Simulation summary

[HSE06-D3(BJ)//r2SCAN+rVV10 with a ωB97M-V cluster correction] single-silanol-terminated (101) surface of α-cristobalite SiO2 with a hydroxyl density of 4.9 nm⁻², etch step (*CH2)SiF(CH3)2 + HF(g) → *CH3 + SiF2(CH3)2(g) (HF breaking the last Si-C back bond), 1.63 nm² surface cell (remark: not checked against measurements): energy change on adsorption of the intact reactant (negative if bound) = -0.33 eV, relative energy of the separated products (separated reactants = 0) = -1.08 eV, final-state energy relative to the separated reactants (products still adsorbed) = -1.50 eV, desorption energy of the gas-phase product = 0.43 eV
[rev-vdW-DF2//r2SCAN+rVV10] Si(110), with one H on each top Si atom, etch step (*Si)(*SiH)2Si• + BCl3(g) → (*Si)(*SiH)2SiCl + BCl2(g) (the dangling bond taking Cl from BCl3), 1.25 nm² cell (remark: not checked against measurements): energy change on adsorption of the intact reactant (negative if bound) = -0.31 eV, relative energy of the separated products (separated reactants = 0) = 0.86 eV, final-state energy relative to the separated reactants (products still adsorbed) = 0.60 eV, desorption energy of the gas-phase product = 0.26 eV
[rev-vdW-DF2//r2SCAN+rVV10] β-Si3N4(0001) with 6.0 NH2 and 6.0 NH per nm², reaction N-H* + Sb(NMe2)3 → N-Sb(NMe2)2* + HNMe2 (first ligand exchange), 1.50 nm² cell (remark: not checked against measurements): energy of adsorption before reaction, with negative values for bound states = -0.53 eV, reaction energy after desorption of the gaseous product, relative to the separated reactants = -0.42 eV, energy of the separated products relative to the separated reactants, at the best site found = -0.48 eV, reaction energy excluding product desorption (separated reactants to adsorbed products) = -0.05 eV
[HSE06-D3(BJ)//r2SCAN+rVV10 with a CCSD(T) cluster correction] H-covered Ge(111), reaction CH3(g) + H* → CH4(g) (abstraction by a radical) at a surface Ge atom, 1.25 nm² cell (remark: not checked against measurements): energy of adsorption before reaction, with negative values for bound states = -0.06 eV, reaction energy after desorption of the gaseous product, relative to the separated reactants = -1.55 eV